formula, symmetry, system, functional, result
Cs2PdI6, I4/mmm, "(100)-oriented surface, t_film = 4.6 Å", r2SCAN meta-GGA, surface energy per unit area 0.14 J/m^2
BaSr2Ti2SnO9, P3m1, -, r2SCAN meta-GGA, E_form -3.15 eV per atom
YAl2GaN4, P2/m, -, DFT-LDA, effective mass of electrons 0.26 m_0
In7PAs6, R3, -, r2SCAN+rVV10, computed electronic gap between occupied and empty levels 0.191 eV